DFT results

Compound	Symmetry	System	Method	Remark	Result
TiTaAl2	Pmmm	-	DFT-PBEsol	without LO-TO splitting	maximum zone-center phonon frequency (no LO-TO splitting) 321 cm^-1
CsKLi2ZrSe4	P2	-2% axial strain in the [100] direction	DFT-r2SCAN	-	lattice parameter a 6.211 Å; lattice constant b 6.327 Å; cell length c 7.565 Å; density 3.566 g/cm^3; average nearest-neighbour interatomic distance 2.788 Å; smallest first-neighbour distance of potassium 3.540 Å